Calculated properties

Interstitial Ag in ordered Mg0.5Zn0.5Se (P-4m2) (an ordered alloy) was studied in HSE06 hybrid DFT (remark: a lower state may be missing; this method missed its lab check), where its highest stable charge equals 1 e and its lowest stable charge equals 0.00 e. Within rev-vdW-DF2, the band of the antisymmetric C-H stretch of CH2 bonded to C and Mo (mixed with the antisymmetric C-H stretch of CH3 bonded to C; one mode per cell) at the reacting site after the step O-MoCl4* + AlEt3 → O-MoEtCl3* + AlEt2Cl (earlier: MoCl5 binds at O-H and loses Cl as HCl) on (101)-oriented alpha-cristobalite SiO2 with 4.9 Q3 Si-OH surface sites per nm² (1.6 nm² cell) (remark: the product may have lower forms) is found to have a mean length of the stretching bonds of 1.100 Å. a free-standing (100) film of 8 cation layers cut from tetragonal (P42/nmc) Hf0.5Zr0.5O2 (indexed on a 3.6 × 3.6 × 5.2 Å cell, Hf and Zr in alternate planes, with 1 HF taken up on each face per 37 Å² cell) was studied in HSE06 on r²SCAN+rVV10 geometries (remark: this method missed its lab check; it may have no barrier to the lower form; sensitive to the arrangement of H; only metastable; the k-mesh can miss a band edge), where its ionisation energy (from the bulk band edge, mean of both faces) equals 8.36 eV. Within r²SCAN+rVV10, Be/Hf co-substituted wurtzite AlN with cation-site fractions of 8.33% Be and 8.33% Hf (stress-free, one quasi-random Al40Be4Hf4N48 cell, lowest unconstrained path found for polarization reversal in 48 formula units) is found to have a volume per cation site (at the transition state) of 21.48 Å³, a c/a ratio (at the transition state) of 1.606 and a calculated band gap (at the transition state) of 2.61 eV.